Simulation summary

The etch step (*Si)2(*SiF)Si• + IF5(g) → (*Si)2(*SiF)SiF + IF4(g) (the dangling bond taking F from IF5) on Si(100)-(2×1) passivated with one F per dimer atom (two per dimer) (surface unit cell of 1.18 nm²) was studied in HSE06-D3(BJ)//r2SCAN+rVV10 with a ωB97M-V cluster correction (remark: not checked against measurements), where its adsorption energy E$_{ads}$ prior to reaction, with negative values for exothermic adsorption equals -0.51 eV, its energy of the separated products relative to the separated reactants equals -1.78 eV, its reaction energy to the adsorbed products, referenced to the separated reactants, excluding desorption equals -2.20 eV and its reaction energy of the product desorption step equals 0.42 eV.